DFT results

interstitial H near the amorphous SiO2/β-Ga2O3(-201) interface, d = 1.5 Å from interface 2 into a-SiO2, bonding: 1 O (q = +1), 1 Ga (q = -1) by TASK (remark: one site in one model; a metastable level in HSE06; the H stays a proton, with its electrons on the stack's own atoms; the same calculation in HSE06 missed its lab check) → ε(+1/0) − E_VBM(β-Ga2O3) 3.86 eV, ε(0/-1) − E_VBM(β-Ga2O3) 1.93 eV
O vacancy with 2 N in place of 2 O beside it near the interface of amorphous Al2O3 on β-Ga2O3(-201), in the amorphous Al2O3, 1.1 Å away from interface 1 by DFT-r2SCAN (remark: one site in one model; a metastable level in HSE06; the defect moves or rebonds away from this site; includes a wider rearrangement of the stack; the same calculation in HSE06 missed its lab check) → ε(+1/0) − E_VBM(β-Ga2O3) 2.50 eV